Calculated properties

Compound  Case  Method  Remark  Result
clean Mo(110)  reaction MoF6 → MoF5* + F* at a full inhibitor layer of aniline (bound by aniline → C6H6N* + ½ H2; 2.6 per nm²), surface cell area 1.54 nm², p = 10 Pa  transition-state theory on r²SCAN+rVV10  not checked against measurements; each molecule is taken to wait as the bound ion; the adsorbed precursor is ionized, so this holds only at about one per cell; the inhibitors move aside, over an unknown barrier; with estimated vibrations  log10 of the frequency factor for reaction of the adsorbed molecule in s⁻¹ at 400 °C 12.3; base-10 logarithm of the unimolecular rate constant from the adsorbed state in s⁻¹ at 400 °C 4.7
clean Ru(0001)  reaction [C3H4F3S]* + Ru(EtCp)2 → EtCp* + [C3H4F3S]Ru(EtCp) (Ru(EtCp)2 = bis(ethylcyclopentadienyl)ruthenium) at a full inhibitor layer of CF3C2H4SH (bound by CF3C2H4SH → C3H4SF3* + ½ H2; 5.7 per nm²), surface cell area 1.57 nm², p = 10 Pa  transition-state theory on r²SCAN+rVV10  not checked against measurements; an inhibitor lifts off the surface, over an unknown barrier; from a constrained structure, not a true saddle; includes a rearrangement of the surface; its electronic state is in doubt; the top may be a constrained point on the way into the layer; with estimated vibrations  log10 of the frequency factor for reaction of the adsorbed molecule in s⁻¹ at 250 °C 12.8; base-10 logarithm of the unimolecular rate constant from the adsorbed state in s⁻¹ at 250 °C -53.2
amorphous WO3 with 4.1 OH per nm² (a model of tungsten's native oxide), carrying the product of O-H* + Mo(cht)(CO)3 → O-Mo(CO)3(cht·H)*  reaction Mo(CO)3(cht·H)* + H2 → MoH(CO)3(cht·H)* + H* (with that H on an atom that held the fragment), surface cell area 1.46 nm², p = 10 Pa  transition-state theory on r²SCAN+rVV10  not checked against measurements; a lower path may exist; an unconfirmed saddle; one patch of a glass that a learned potential made; the precursor's own reaction is doubtful; with estimated vibrations  log10 of the frequency factor for reaction of the adsorbed molecule in s⁻¹ at 250 °C 9.9; base-10 logarithm of the unimolecular rate constant from the adsorbed state in s⁻¹ at 250 °C -1.8
bare Cu(111)  reaction Ru(PhEt)(Et-chd) → C16H21Ru* + H* (by C-H scission; Ru(PhEt)(Et-chd) = (1-ethyl-1,4-cyclohexadiene)(ethylbenzene)ruthenium), 1.48 nm² cell, gas at 10 Pa  transition-state theory on r²SCAN+rVV10  this method missed its lab check on sticking probabilities; a lower path may exist; with estimated vibrations  log10 of the frequency factor for reaction of the adsorbed molecule in s⁻¹ at 250 °C 12.7; base-10 logarithm of the unimolecular rate constant from the adsorbed state in s⁻¹ at 250 °C 1.6
clean TiN (100) facet  reaction [C4H9S]* + Ru(EtCp)(NC4H4) → EtCp* + [C4H9S]Ru(NC4H4) (Ru(EtCp)(NC4H4) = (ethylcyclopentadienyl)(pyrrolyl)ruthenium) at a full inhibitor layer of butanethiol (bound by BuSH → C4H9S* + ½ H2; 5.6 per nm²), surface cell area 1.78 nm², p = 10 Pa  transition-state theory on r²SCAN+rVV10  not checked against measurements; from a constrained structure, not a true saddle; its electronic state is in doubt; the reference layer relaxed to a lower form; with estimated vibrations  log10 of the frequency factor for reaction of the adsorbed molecule in s⁻¹ at 250 °C 13.1; base-10 logarithm of the unimolecular rate constant from the adsorbed state in s⁻¹ at 250 °C -67.6
amorphous HfO2 with 6.7 OH per nm²  reaction O-[C3H9Si]* + Y(MeCp)3 → O-Y(MeCp)2* + [C3H9Si]MeCp (Y(MeCp)3 = tris(methylcyclopentadienyl)yttrium) at a full inhibitor layer of (dimethylamino)trimethylsilane (bound by SiMe3(NMe2) + H* → SiC3H9* + C2H7N; 2.5 per nm²), 1.19 nm² cell, gas at 10 Pa  transition-state theory on r²SCAN+rVV10  not checked against measurements; from a constrained structure, not a true saddle; one patch of a glass that a learned potential made; with estimated vibrations  log10 of the frequency factor for reaction of the adsorbed molecule in s⁻¹ at 250 °C 11.1; base-10 logarithm of the unimolecular rate constant from the adsorbed state in s⁻¹ at 250 °C -25.4
clean W(110)  reaction [C6H5N]H* + LaCp3 → [C6H5N]La(C5H5)2* + CpH (LaCp3 = tris(cyclopentadienyl)lanthanum) at a full inhibitor layer of aniline (bound by aniline → C6H6N* + ½ H2; 2.7 per nm²), surface cell area 1.48 nm², p = 10 Pa  transition-state theory on r²SCAN+rVV10  not checked against measurements; with estimated vibrations  log10 of the frequency factor for reaction of the adsorbed molecule in s⁻¹ at 250 °C 13.1; base-10 logarithm of the unimolecular rate constant from the adsorbed state in s⁻¹ at 250 °C -2.7
a-SiO2 with a surface OH coverage of 4.1 per nm²  reaction O-[C3H9Si]* + Cu(hfac)2 → O-Cu(hfac)* + [C3H9Si]hfac (Cu(hfac)2 = bis(hexafluoroacetylacetonato)copper) at a full inhibitor layer of (dimethylamino)trimethylsilane (bound by SiMe3(NMe2) + H* → SiC3H9* + C2H7N; 2.8 per nm²), less one molecule per cell,, surface cell area 1.45 nm², p = 10 Pa  transition-state theory on r²SCAN+rVV10  not checked against measurements; from a constrained structure, not a true saddle; one patch of a glass that a learned potential made; the slab has a lower form; with estimated vibrations  log10 of the frequency factor for reaction of the adsorbed molecule in s⁻¹ at 250 °C 12.2; base-10 logarithm of the unimolecular rate constant from the adsorbed state in s⁻¹ at 250 °C -7.2
disordered RuO2 layer on Ru(0001), with 3.8 OH per nm² (a model of ruthenium's native oxide)  reaction [C6H5N]H* + Ru(EtCp)2 → [C6H5N]Ru(EtCp)* + EtCpH (Ru(EtCp)2 = bis(ethylcyclopentadienyl)ruthenium) at a full inhibitor layer of aniline (bound by aniline + OH* → C6H6N* + H2O; 3.8 per nm²), surface cell area 1.57 nm², p = 10 Pa  transition-state theory on r²SCAN+rVV10  not checked against measurements; a higher saddle may lie on the way; an unconfirmed saddle; one patch of a glass that a learned potential made; with estimated vibrations  log10 of the frequency factor for reaction of the adsorbed molecule in s⁻¹ at 250 °C 13.5
bare cubic TaN(100), distorted  reaction pyridine → C5H4N* + H* (by C-H scission, with the H going to the surface's N), 1.54 nm² cell, gas at 10 Pa  transition-state theory on r²SCAN+rVV10  this method missed its lab check on sticking probabilities; a structure isn't fully relaxed; the ideal slab's distortion is peculiar to this cell; with estimated vibrations  log10 of the frequency factor for reaction of the adsorbed molecule in s⁻¹ at 250 °C 14.2; base-10 logarithm of the unimolecular rate constant from the adsorbed state in s⁻¹ at 250 °C -1.9
bare Si0.5Ge0.5(100), with buckled dimers (p(2×2))  reaction Si3H8 → Si2H5* + SiH3*, 1.22 nm² cell, gas at 10 Pa  transition-state theory on r²SCAN+rVV10  this method missed its lab check on sticking probabilities; a lower path may exist; one random arrangement of the alloy; with estimated vibrations  log10 of the frequency factor for reaction of the adsorbed molecule in s⁻¹ at 250 °C 11.6; base-10 logarithm of the unimolecular rate constant from the adsorbed state in s⁻¹ at 250 °C 7.1
H-terminated Si(100)-(2×1), one H per surface dimer atom  reaction Si-H* + MoO2(acac)2 → Si-MoO2(acac)* + Hacac (MoO2(acac)2 = bis(acetylacetonato)dioxomolybdenum), surface cell area 2.36 nm², p = 10 Pa  transition-state theory on r²SCAN+rVV10  this method missed its lab check on sticking probabilities; with estimated vibrations  log10 of the frequency factor for reaction of the adsorbed molecule in s⁻¹ at 250 °C 11.5; base-10 logarithm of the unimolecular rate constant from the adsorbed state in s⁻¹ at 250 °C -8.3
amorphous MoO3 with 4.1 OH per nm² (a model of molybdenum's native oxide)  reaction O-H* + HfCl4 → O-HfCl3* + HCl at a full inhibitor layer of ethanol (bound by EtOH + OH* → C2H5O* + H2O; 3.4 per nm²), less one molecule per cell,, 1.46 nm² cell, gas at 10 Pa  transition-state theory on r²SCAN+rVV10  not checked against measurements; from a constrained structure, not a true saddle; one patch of a glass that a learned potential made; the products lie above the transition state; with estimated vibrations  log10 of the frequency factor for reaction of the adsorbed molecule in s⁻¹ at 250 °C 13.1; base-10 logarithm of the unimolecular rate constant from the adsorbed state in s⁻¹ at 250 °C 3.9
rutile SnO2(110) terminated by 4.7 terminal and 4.7 bridging OH groups per nm²  reaction O-[C3H9Si]* + MoO2Cl2 → O-MoOCl2(O[C3H9Si])* at a full inhibitor layer of (dimethylamino)trimethylsilane (bound by SiMe3(NMe2) + H* → SiC3H9* + C2H7N; 2.3 per nm²), less one molecule per cell,, surface cell area 1.29 nm², p = 10 Pa  transition-state theory on r²SCAN+rVV10  not checked against measurements; a structure isn't fully relaxed; from a constrained structure, not a true saddle; sensitive to the slab's thickness; with estimated vibrations  log10 of the frequency factor for reaction of the adsorbed molecule in s⁻¹ at 400 °C 13.2; base-10 logarithm of the unimolecular rate constant from the adsorbed state in s⁻¹ at 400 °C -1.0
β-Si3N4(0001) with 6.0 OH and 6.0 NH per nm²  reaction Ru(C6H6)(chd) → Ru(C6H6)* + chd (Ru(C6H6)(chd) = (benzene)(1,3-cyclohexadiene)ruthenium), 1.50 nm² cell, gas at 10 Pa  transition-state theory on r²SCAN+rVV10  this method missed its lab check on sticking probabilities; a higher saddle may lie on the way; a lower path may exist; a structure isn't fully relaxed; the saddle covers only part of the step; the saddle may be that of another motion; the slab has a lower form; with estimated vibrations  log10 of the frequency factor for reaction of the adsorbed molecule in s⁻¹ at 250 °C 12.6; base-10 logarithm of the unimolecular rate constant from the adsorbed state in s⁻¹ at 250 °C -23.4
hydroxylated ZrO2(-111) in the monoclinic phase, with 4.5 bridging OH/nm²  reaction Zr(NMe2)4 → Zr(NMe2)3* + NMe2* (Zr(NMe2)4 = tetrakis(dimethylamido)zirconium) at a full inhibitor layer of aniline (bound by aniline + OH* → C6H6N* + H2O; 2.3 per nm²), less one molecule per cell,, surface cell area 1.33 nm², p = 10 Pa  transition-state theory on r²SCAN+rVV10  not checked against measurements; with estimated vibrations  log10 of the frequency factor for reaction of the adsorbed molecule in s⁻¹ at 250 °C 13.1; base-10 logarithm of the unimolecular rate constant from the adsorbed state in s⁻¹ at 250 °C 7.4
Co(0001) precovered with one monolayer of H in threefold fcc hollows  reaction Ru(EtCp)2 → Ru(EtCp)* + EtCp* (Ru(EtCp)2 = bis(ethylcyclopentadienyl)ruthenium), surface cell area 0.84 nm², p = 10 Pa  transition-state theory on r²SCAN+rVV10  this method missed its lab check on sticking probabilities; a higher saddle may lie on the way; an unconfirmed saddle; another reaction may be faster; crowded by its periodic images; with estimated vibrations  log10 of the frequency factor for reaction of the adsorbed molecule in s⁻¹ at 250 °C 12.5; base-10 logarithm of the unimolecular rate constant from the adsorbed state in s⁻¹ at 250 °C -8.4
a-Al2O3 with a surface OH coverage of 7.2 per nm²  reaction SiH3Cl → SiH3* + Cl* (with one of the surface's OH pulled off it and onto the Si in the product's settled form, so that the unit has no bond to the surface), surface cell area 1.11 nm², p = 10 Pa  transition-state theory on r²SCAN+rVV10  this method missed its lab check on sticking probabilities; a lower path may exist; includes a surface proton's move; one patch of a glass that a learned potential made; the slab has a lower form; with estimated vibrations  log10 of the frequency factor for reaction of the adsorbed molecule in s⁻¹ at 250 °C 12.5; base-10 logarithm of the unimolecular rate constant from the adsorbed state in s⁻¹ at 250 °C 0.6
clean NiAl (110) facet  reaction Hf(NMe2)4 → C8H23HfN4* + H* (by C-H scission; Hf(NMe2)4 = tetrakis(dimethylamido)hafnium) at a full inhibitor layer of butanethiol (bound by BuSH → C4H9S* + ½ H2; 6.5 per nm²), surface cell area 0.92 nm², p = 10 Pa  transition-state theory on r²SCAN+rVV10  not checked against measurements; a surface atom is drawn up, over an unknown barrier; crowded by its periodic images; from a constrained structure, not a true saddle; the inhibitors move aside, over an unknown barrier; with estimated vibrations  log10 of the frequency factor for reaction of the adsorbed molecule in s⁻¹ at 250 °C 8.6; base-10 logarithm of the unimolecular rate constant from the adsorbed state in s⁻¹ at 250 °C -56.9
clean Rh(111)  reaction [C6H5N]H* + Ru(EtCp)2 → [C6H5N]Ru(EtCp)* + EtCpH (Ru(EtCp)2 = bis(ethylcyclopentadienyl)ruthenium) at a full inhibitor layer of aniline (bound by aniline → C6H6N* + ½ H2; 3.0 per nm²), less one molecule per cell,, surface cell area 0.99 nm², p = 10 Pa  transition-state theory on r²SCAN+rVV10  not checked against measurements; an unconfirmed saddle; r2SCAN+rVV10's magnetism here may be an artefact; with estimated vibrations  log10 of the frequency factor for reaction of the adsorbed molecule in s⁻¹ at 250 °C 13.0; base-10 logarithm of the unimolecular rate constant from the adsorbed state in s⁻¹ at 250 °C -10.7
amorphous Ta2O5 with 4.7 OH per nm²  reaction [C6H6N]* + MoCl5 → Cl* + [C6H6N]MoCl4* at a full inhibitor layer of aniline (bound by aniline + OH* → C6H6N* + H2O; 3.9 per nm²), 1.27 nm² cell, gas at 10 Pa  transition-state theory on r²SCAN+rVV10  not checked against measurements; from a constrained structure, not a true saddle; its electronic state is in doubt; one patch of a glass that a learned potential made; the adsorbed precursor is ionized, so this holds only at about one per cell; the slab has a lower form; the top may be a constrained point on the way into the layer; the top of the way in, as none of the reaction's own was located; with estimated vibrations  log10 of the frequency factor for reaction of the adsorbed molecule in s⁻¹ at 400 °C 12.2; log₁₀ of the forward reaction rate per surface site (s⁻¹) at 400 °C, back reaction ignored 0.8
hydroxylated (0001) face of hexagonal wurtzite ZnO with OH in bridging positions at 5.6 groups per nm²  reaction Ru(EtCp)2 → Ru(EtCp)* + EtCp* (Ru(EtCp)2 = bis(ethylcyclopentadienyl)ruthenium) at a full inhibitor layer of (dimethylamino)trimethylsilane (bound by SiMe3(NMe2) + H* → SiC3H9* + C2H7N; 2.8 per nm²), surface cell area 1.44 nm², p = 10 Pa  transition-state theory on r²SCAN+rVV10  not checked against measurements; from a constrained structure, not a true saddle; other bonds change too; the polar slab has an unscreened field; with estimated vibrations  log10 of the frequency factor for reaction of the adsorbed molecule in s⁻¹ at 250 °C 13.6; base-10 logarithm of the unimolecular rate constant from the adsorbed state in s⁻¹ at 250 °C -40.2
wurtzite CoO(0001) with 5.7 bridging OH per nm² (a model of cobalt's native oxide)  reaction Ru(tmm)(CO)3 → Ru(tmm)(CO)2* + CO (Ru(tmm)(CO)3 = tricarbonyl(trimethylenemethane)ruthenium) at a full inhibitor layer of (dimethylamino)trimethylsilane (bound by SiMe3(NMe2) + H* → SiC3H9* + C2H7N; 2.8 per nm²), less one molecule per cell,, 1.40 nm² cell, gas at 10 Pa  transition-state theory on r²SCAN+rVV10  not checked against measurements; with estimated vibrations  log10 of the frequency factor for reaction of the adsorbed molecule in s⁻¹ at 250 °C 13.0; base-10 logarithm of the unimolecular rate constant from the adsorbed state in s⁻¹ at 250 °C -4.5
Ge(100)-(2×1), with one H on each dimer atom  reaction Ge-H* + SnCl4 → Ge-SnCl3* + HCl, 1.28 nm² cell, gas at 10 Pa  transition-state theory on r²SCAN+rVV10  this method missed its lab check on sticking probabilities; an approximate top, which may be no true saddle  log10 of the frequency factor for reaction of the adsorbed molecule in s⁻¹ at 250 °C 13.0; base-10 logarithm of the unimolecular rate constant from the adsorbed state in s⁻¹ at 250 °C 2.8